First-principles data

Calculations on the band of the O-H stretch of weakly hydrogen-bonded OH bonded to Si (one mode per cell) at the reacting site after the step O-Hf(OMe)3* + H2S → O-Hf(OMe)2(SH)* + MeOH (earlier: Hf(OMe)4 monomer binds at O-H and loses OMe as MeOH) on α-cristobalite SiO2(101) with 4.9 single silanols per nm² (1.6 nm² cell) with DFT-PBEsol (remark: not checked against measurements; the product may have lower forms) yield an IR intensity per cell from the dynamic dipole normal to the surface of 280 km/mol.